Sc2Ti3Zn2 (R3m, rhombohedral) | r2SCAN+SOC | magnetocrystalline anisotropy coefficient: 0.0032 MJ/m³ | magnetocrystalline anisotropy (MCA): 0.0008 meV per magnetic atom
Ca2CoIrN2 (Pmmm, orthorhombic) | DFT-r2SCAN | abs(CQ) for Co: 13.0 MHz | principal EFG component Vzz at the Ir site: -57.9 ×10²¹ V/m² | (Vxx − Vyy)/Vzz at the Ir site: 0.03 | abs(CQ) for Ir: 1142 MHz | highest-frequency Ir NQR line: 571 MHz
Si0.40625Ge0.5Sn0.09375–Ge heterointerface on a (001) Ge substrate | HSE06+SOC (remark: the electron barrier from the first layer into the second missed its lab check) | conduction band discontinuity ΔEc (positive if higher in Ge): 0.058 eV | valence band discontinuity ΔEv (positive if higher in Si0.40625Ge0.5Sn0.09375): -0.205 eV | theoretical band gap Eg of Si0.40625Ge0.5Sn0.09375: 0.863 eV
Cu2AuInS4 (I-42m) | DFT-r2SCAN | principal EFG component Vzz at the Au site: -2.54 ×10²¹ V/m² | (Vxx − Vyy)/Vzz at the Au site: 0.00
RbNiH3 (P63/mmc) | r2SCAN shifted to the HSE06 gap | Abbe number (νd): 5.0
GaIrZr4 (I422, tetragonal), 193Ir Mössbauer resonance | DFT-r2SCAN | iridium quadrupole splitting Δ: -0.64 mm/s | principal EFG component Vzz at the Ir site: -4.12 ×10²¹ V/m² | (Vxx − Vyy)/Vzz at the Ir site: 0.00
KNaS (Pnma, orthorhombic), Mn substitutional on Na, under the most favorable growth conditions for the defect | r2SCAN with HSE06 band edges (remark: further charges may be stable) | formation energy E_f of the defect with charge +3 for a Fermi level at the top of the valence band: -1.24 eV
Cu2Mg Laves phase | MS2 | shear modulus (isotropic average): 43.4 GPa | Young's modulus of a randomly oriented polycrystal: 114 GPa | isotropic Poisson's ratio: 0.316 | C11: 148 GPa | C12: 81.1 GPa | C13: 81.1 GPa [expt.: shear modulus = 36 GPa (Voigt average from measured stiffnesses), C11 = 125 GPa, C12 = 71.7 GPa]